With r2SCAN+rVV10, we obtain for Na3 O3 S1 V1 [R3c] a ρ of 2.66 g/cm3, a ΔE vs. competing phases of -12 meV/atom and a crystal binding energy relative to isolated atoms of 4.61 eV/atom. With r2SCAN+rVV10, we obtain for La1 O4 Pa1 [R-3m] a magnetic moment per atom of 0.00 μB per atom. Calculations on N1 Ti1 [P63/mmc] with PBEsol yield a ρ of 5.47 g/cm3 and a total density of states (TDOS) at EF of 0.40 per eV per atom. When N1 Ti1 (Fm-3m) is measured, the density is 5.43 g/cm³ (theoretical density). Calculations on H4 Lu4 N1 [P-3m1] with PBE yield a magnetic moment per atom of 0.00 μB per atom. Calculations on WReTe2 [Cm] with r2SCAN+rVV10 yield a ρ of 9.87 g/cm3, a ΔE vs. competing phases of 59 meV/atom, a crystal binding energy relative to isolated atoms of 5.42 eV/atom and a total density of states (TDOS) at EF of 0.19 per eV per atom. Calculations on CdZnOF2 [C2] with rev-vdW-DF2 yield a cell volume per atom of 13.2 Å³/atom. With r2SCAN, we obtain for Cu1 Mg2 O5 Ta1 [P1] a cell volume per atom of 11.3 Å³/atom. With r2SCAN+rVV10, we obtain for ZnPO3I [P21] a cell volume per atom of 19.4 Å³/atom. Calculations on La2WO6 [Ccce] with r2SCAN yield a clamped-ion dielectric permittivity ε(∞) of 4.06, a minimum optical phonon frequency at q = 0 of 50 cm^-1, a highest Γ-point phonon frequency including LO–TO splitting of 918 cm^-1 and an average frequency of the IR-active modes of 136 cm^-1. Calculations on K2 O2 [Immm] with r2SCAN+rVV10 yield a computed electronic band gap of 2.62 eV. Calculations on Cl2 Hf1 Se2 [C2/m] with r2SCAN+rVV10 (remark: without LO-TO splitting) yield a highest phonon wavenumber at q = 0 (without LO–TO splitting) of 314 cm^-1. With DD-r2SCANH with spin-orbit coupling, we obtain for Be1 Cs2 H4 [C2/m] a computed electronic band gap of 6.42 eV. Calculations on H3 K1 Zn1 [R3m] with HSE06, on the structure from r2SCAN yield a high-frequency dielectric constant (HSE06) of 3.01. Calculations on AlPaTiO6 [P312] with r2SCAN yield a clamped-ion dielectric permittivity ε(∞) of 5.12, a minimum optical phonon frequency at q = 0 of 155 cm^-1, a highest Γ-point phonon frequency including LO–TO splitting of 788 cm^-1 and an average frequency of the IR-active modes of 221 cm^-1. Calculations on Ag1 H2 P1 Sr2 [P63/mmc] with r2SCAN+rVV10 yield a magnetic moment per atom of 0.00 μB per atom. With PBEsol, we obtain for Al1 Pd1 Zn2 [F-43m] (wavelength: 633, thickness: 10) a lowest plasma energy Ep over electric-field directions of 7.80 eV, an Ep,mid/Ep,max of the three principal plasma energies of 1, an optical reflectivity at a wavelength of 633 nm of 67 %, a −ε1/ε2 at 633 nm of 0.47, a L* of 85 and an a* (CIE 1976 L*a*b*) of 0.00. With r2SCAN, we obtain for Er1 O4 V1 [I41/amd] a low-frequency dielectric constant of 11.1. Calculations on Sc2 Se4 Sn1 [Pnma] with r2SCAN+rVV10 yield a computed electronic band gap of 1.08 eV. Calculations on Ge1 Nb1 S4 [P-3m1] with r2SCAN, for the best-conducting or the mean polarisation (remark: above a zero of ε1 at 1.00 eV that is too damped to count) yield a lowest plasmon energy for the most conductive or the average polarisation of 20.73 eV. With PBEsol, we obtain for PbLaLuS4 [Pnma] a low-frequency dielectric constant of 24.4. Calculations on tetragonal spinel Zn2TiO4 (temperature: 300) with Boltzmann equation in r2SCAN yield a Tr(κL)/3 at 300 K from DFT (r2SCAN) and the Boltzmann transport equation of 4.99 W m⁻¹ K⁻¹, a r2SCAN phonon thermal conductivity κph in the direction of poorest heat conduction at 300 K of 4.90 W m⁻¹ K⁻¹, a κL,max/κL,min at 300 K (r2SCAN, BTE) of 1.06, a r2SCAN BTE mode-averaged phonon linewidth normalized by frequency at 300 K of 4.6 % and a relative coherence contribution to the lattice thermal conductivity at 300 K (BTE, r2SCAN) of 15 %. Calculations on F6 Ge2 Te1 Zr1 [Amm2] with HSE06 yield a computed lowest direct bandgap of 2.76 eV. Calculations on Ga2 Nb1 Zr2 [P4/mbm] with r2SCAN yield a cell volume per atom of 18.9 Å³/atom. Calculations on Li4 Si4 Y3 [Immm] with r2SCAN yield a ρ of 3.35 g/cm3, a ΔE vs. competing phases of 7 meV/atom, a crystal binding energy relative to isolated atoms of 4.01 eV/atom and a total density of states (TDOS) at EF of 0.23 per eV per atom.